DFT results

freestanding (100)-oriented tetragonal ZrO2 (P42/nmc) thin film with a thickness of 8 cation layers, indexed with a = 3.6 Å, b = 3.6 Å, c = 5.2 Å, 3 × (O → NH) per 37 Å² on each surface
functional: r2SCAN+rVV10
remark: not checked against measurements; it may have no barrier to the lower form; sensitive to the arrangement of H; only metastable
interlayer relaxation between cation layers 1 and 2 relative to the bulk (numbered from the surface with the higher vacuum level): -13.1 %
interlayer relaxation between cation layers 2 and 3 relative to the bulk (numbered from the surface with the higher vacuum level): 3.6 %
interlayer relaxation between cation layers 3 and 4 relative to the bulk (numbered from the surface with the higher vacuum level): 1.6 %
interlayer relaxation between cation layers 4 and 5 relative to the bulk (numbered from the surface with the higher vacuum level): -1.6 %
interlayer relaxation between cation layers 5 and 6 relative to the bulk (numbered from the surface with the higher vacuum level): 1.0 %
interlayer relaxation between cation layers 6 and 7 relative to the bulk (numbered from the surface with the higher vacuum level): 5.4 %

free-standing (111) slab of polar orthorhombic (Pca21) HfO2 with 5 cation layers, c as the polar axis, negative surface decorated with H⁺ and positive surface with OH⁻, 3 of each per 1×2 cell of area 90 Å²
functional: r2SCAN+rVV10
remark: not checked against measurements
percentage change from bulk in the separation of cation layers 1 and 2 (labelled from the positively polarised face): -1.1 %
percentage change from bulk in the separation of cation layers 2 and 3 (labelled from the positively polarised face): -1.0 %
percentage change from bulk in the separation of cation layers 3 and 4 (labelled from the positively polarised face): -0.3 %
percentage change from bulk in the separation of cation layers 4 and 5 (labelled from the positively polarised face): -0.3 %

a free-standing (101) film of 8 cation layers cut from polar orthorhombic (Pca21) Hf0.5Zr0.5O2, polar axis c, Hf and Zr in alternate planes, at +3% biaxial strain, bare
functional: r2SCAN+rVV10
remark: this method missed its lab check; it may have no barrier to the lower form; only metastable
percentage change from bulk in the separation of cation layers 1 and 2 (labelled from the positively polarised face): -30.0 %
percentage change from bulk in the separation of cation layers 2 and 3 (labelled from the positively polarised face): 16.6 %
percentage change from bulk in the separation of cation layers 3 and 4 (labelled from the positively polarised face): -8.1 %
percentage change from bulk in the separation of cation layers 4 and 5 (labelled from the positively polarised face): 2.0 %
percentage change from bulk in the separation of cation layers 5 and 6 (labelled from the positively polarised face): -1.6 %
percentage change from bulk in the separation of cation layers 6 and 7 (labelled from the positively polarised face): 0.0 %